Calculated properties

- MgCu2SiSSe3 [Cm], Cm order with 67% unlike pairs: HSE06 atomic volume 21.4 Å3/atom